Calculated properties

Ge9Si5 [Cm], neutral Si-on-Ge antisite (site 8 of 9), 42-atom cell
functional: DFT-r2SCAN
average outward displacement of the defect's nearest neighbors: -0.039 Å
maximum atomic displacement in the host lattice: 0.040 Å

Au$_{8}$CuGe$_{2}$ [C2/m], neutral copper-on-germanium antisite, 33-atom cell
functional: DFT-r2SCAN
average outward displacement of the defect's nearest neighbors: -0.060 Å
maximum atomic displacement in the host lattice: 0.177 Å

lacroixite (NaAlPO₄F), neutral Al antisite on the P site (Al_{P}), calculated in a cell of 48 atoms
functional: DFT-HSE06
average outward displacement of the defect's nearest neighbors: 0.184 Å
maximum atomic displacement in the host lattice: 0.238 Å

Y$_{2}$Pt$_{2}$In$_{3}$ [C2/m], neutral platinum vacancy, 28-atom cell
functional: DFT-r2SCAN
average outward displacement of the defect's nearest neighbors: -0.018 Å
maximum atomic displacement in the host lattice: 0.210 Å

Sr$_{2}$RuAlO$_{6}$ [Fm$\bar{3}$m], neutral strontium vacancy, 40-atom cell
functional: DFT-r2SCAN
remark: not the ground state
average outward displacement of the defect's nearest neighbors: 0.055 Å
maximum atomic displacement in the host lattice: 0.057 Å

La$_{2}$RuNi$_{3}$Si$_{4}$ [P$\bar{4}$m2], neutral lanthanum vacancy, 30-atom cell
functional: DFT-r2SCAN
average outward displacement of the defect's nearest neighbors: -0.053 Å
maximum atomic displacement in the host lattice: 0.150 Å

Pd7Al [Fm-3m], neutral Pd vacancy (next to 12 Pd), 32-atom cell
functional: DFT-r2SCAN
average outward displacement of the defect's nearest neighbors: -0.042 Å
maximum atomic displacement in the host lattice: 0.042 Å

Au6AgSn5 [Pm], neutral Sn vacancy (site 5 of 5), 24-atom cell
functional: DFT-r2SCAN
average outward displacement of the defect's nearest neighbors: 0.026 Å
maximum atomic displacement in the host lattice: 0.194 Å

Mg$_{3}$Y [Pm$\bar{3}$m], neutral yttrium-on-magnesium antisite, 32-atom cell
functional: DFT-r2SCAN
average outward displacement of the defect's nearest neighbors: 0.047 Å
maximum atomic displacement in the host lattice: 0.072 Å

BaSr$_{2}$Ca$_{4}$ [P3m1], neutral strontium-on-barium antisite, 28-atom cell
functional: DFT-r2SCAN
remark: doubtful: the cell, or its vacuum, may be too small for this result
average outward displacement of the defect's nearest neighbors: -0.017 Å

RuCo$_{2}$Ni [P3m1], neutral ruthenium-on-cobalt antisite (next to 9 Co and 3 Ru), 36-atom cell
functional: DFT-r2SCAN
average outward displacement of the defect's nearest neighbors: 0.029 Å
maximum atomic displacement in the host lattice: 0.038 Å

Sn$_{3}$Ge$_{4}$Si$_{5}$ [Cm], neutral germanium vacancy (site 3 of 4), 24-atom cell
functional: DFT-r2SCAN
average outward displacement of the defect's nearest neighbors: -0.621 Å
maximum atomic displacement in the host lattice: 2.375 Å